Simulation summary

Crystal & Space group & Case & Theory & Cubic-to-harmonic force ratio in percent at classical thermal displacements & 100 × τ$_{4ph}$⁻¹/τ$_{total}$⁻¹ for heat-carrying modes & Coherences' conductivity κ$_C$ as a percentage of total lattice thermal conductivity \\
\hline
orthorhombic BiMnO$_3$ & - & at 300 K & r2SCAN+U & 16 & 21 & 35 \\
Be$_2$SnSiP$_4$ & #82 & at 300 K & DFT-r2SCAN & 15 & 4 & 0.00 \\
ZrSe$_2$S & #11 & at 300 K & r2SCAN+rVV10 & 17 & 8 & 1 \\
CuInHfS$_4$ & #74 & at 300 K & DFT-r2SCAN & 20 & 15 & 6 \\
ordered Hg$_{0.5}$Zn$_{0.5}$S & #33 & at 300 K & DFT-r2SCAN & 24 & 26 & 9 \\
Ca2MgPtO6 & P21/c & at 600 K & DFT-r2SCAN & 22 & 12 & 20 \\
L12 Ni$_3$Al & - & at 600 K & DFT-r2SCAN & 21 & 14 & 3 \\
Ho2SiO5 & P21/c & at 300 K & DFT-r2SCAN & 13 & 9 & 18 \\
CdGeAsP & #24 & at 600 K & DFT-r2SCAN & 25 & 21 & 3 \\
Fe$_2$(SeO$_3$)$_3$ & #176 & at 300 K & r2SCAN+U & 16 & 12 & 11 \\
MnCoGe & #156 & at 600 K & DFT-r2SCAN & 27 & 15 & 21 \\
InAlTeO$_6$ & #163 & at 600 K & DFT-r2SCAN & 17 & 5 & 6 \\